Computed values

crystal & space group & system & theory & calculated E$_g$ [eV] \\
\hline
ScK$_2$SbTe$_3$S & Pm, No. 6 & +2.4% uniaxial strain along [001], other dimensions held & HSE06 & 1.9 \\
Ge$_5$Si & I$\bar{4}$m2, No. 119 & +1.6% biaxial strain in the (001) plane & SOGGA & 0.1 \\
AgNa$_3$Te & P6$_3$/m, No. 176 & - & HSE06 & 0.0 \\
SiSTe & R$\bar{3}$m, No. 166 & +1.5% biaxial strain in the (0001) plane & rev-vdW-DF2 & 0.0 \\